Calculated properties

According to r²SCAN, substitutional magnesium on the indium site with additional hydrogen in the vicinity of the amorphous Al2O3/bixbyite In2O3(001) interface (3.8 Å from interface 1, on the bixbyite In2O3 side) (remark: one site in one model; shallow levels aren't counted) has a thermodynamically stable charge state for all Fermi levels in the gap of bixbyite In2O3 of 0.00 e.